- tetragonal InGaAs2(112) [zincblende (110)]/rhombohedral Sr2NBr(10-14) interface: r²SCAN+rVV10 with HSE06 band edges VBO (InGaAs2 − Sr2NBr) 0.710 eV, CBO (InGaAs2 − Sr2NBr) -1.61 eV
- cubic CdSe(110)/tetragonal CdZnTe2(100) [zincblende (110)] interface, coincidence cell 3: r²SCAN+rVV10 with HSE06 band edges VBO (CdSe − CdZnTe2) -0.723 eV, CBO (CdSe − CdZnTe2) -0.862 eV
- cubic TiPtSn(110)/cubic InP(110) interface: r²SCAN+rVV10 with HSE06 band edges VBO (TiPtSn − InP) 1.19 eV, CBO (TiPtSn − InP) 1.01 eV
- cubic ZnSe(110)/tetragonal CuGaSe2(110) interface: r²SCAN+rVV10 with HSE06 band edges VBO (ZnSe − CuGaSe2) -0.712 eV, CBO (ZnSe − CuGaSe2) 0.265 eV; vs experimental value: the interface of ZnSe with CuGaSe2 (chalcopyrite): valence band offset = 0.6 eV (in size, XPS)